Cu$_2$Te$_4$W (#121); DFT-HSE06; calculated band gap 1.11 eV
Ca$_3$MoO$_6$ (#167); r2SCAN+U; formation energy -2.87 eV per atom
Cd$_{16}$S$_{15}$Te (#229); DFT-r2SCAN; electronic permittivity by r2SCAN 8.18
As$_4$Sc$_3$Ti (#166); DFT-r2SCAN; density 5.11 g/cm³; energy above competing phases 24 meV/atom; cohesive energy 4.97 eV/atom; states at Fermi level 0.28 per eV per atom